{"formula": "CoAuO2", "sg": "P63/mmc", "xc": "DFT-r2SCAN", "shear modulus [GPa]": 75, "Young's modulus [GPa]": 200}
{"formula": "BiInTe", "sg": "Pnma", "xc": "r²SCAN+rVV10", "shear modulus [GPa]": 15, "Young's modulus [GPa]": 37}
{"formula": "Mg2GaSbO6", "sg": "R3", "xc": "DFT-r2SCAN", "shear modulus [GPa]": 92, "Young's modulus [GPa]": 234}
{"formula": "CrPd4", "sg": "I4/m", "xc": "DFT-r2SCAN", "shear modulus [GPa]": 60, "Young's modulus [GPa]": 162}
{"formula": "Mg2TiIn4", "sg": "Cmmm", "xc": "DFT-PBEsol", "shear modulus [GPa]": 21, "Young's modulus [GPa]": 56}
{"formula": "LiScSeS", "sg": "P3m1", "xc": "DFT-r2SCAN", "shear modulus [GPa]": 18, "Young's modulus [GPa]": 48}
{"formula": "Rh2Zn3", "sg": "I4/mmm", "xc": "DFT-r2SCAN", "shear modulus [GPa]": 68, "Young's modulus [GPa]": 180}
{"formula": "zinc pyroarsenate", "sg": "C2/m", "xc": "DFT-r2SCAN", "shear modulus [GPa]": 23, "Young's modulus [GPa]": 66}
{"formula": "NaCuO2", "sg": "C2/m", "xc": "r²SCAN+U", "shear modulus [GPa]": 38, "Young's modulus [GPa]": 97}
{"formula": "Cd2FeSbO6", "sg": "R3", "xc": "DFT-r2SCAN", "shear modulus [GPa]": 51, "Young's modulus [GPa]": 138}
{"formula": "Ba3Fe2TeO9", "sg": "P6_3/mmc", "xc": "r²SCAN+U", "shear modulus [GPa]": 75, "Young's modulus [GPa]": 189}
{"formula": "Ba2TeO5", "sg": "Pnma", "xc": "r²SCAN+rVV10", "shear modulus [GPa]": 53, "Young's modulus [GPa]": 135}
{"formula": "Y3Te3S", "sg": "I4132", "xc": "DFT-r2SCAN", "shear modulus [GPa]": 32, "Young's modulus [GPa]": 78}
{"formula": "MnFe6Si", "sg": "Cmmm", "xc": "DFT-r2SCAN", "shear modulus [GPa]": 70, "Young's modulus [GPa]": 183}
{"formula": "monoclinic sodium manganese dioxide", "xc": "r²SCAN+U", "shear modulus [GPa]": 70, "Young's modulus [GPa]": 172}
{"formula": "lithium manganese(III) oxide", "sg": "Pmmn", "xc": "r²SCAN+U", "shear modulus [GPa]": 76, "Young's modulus [GPa]": 187}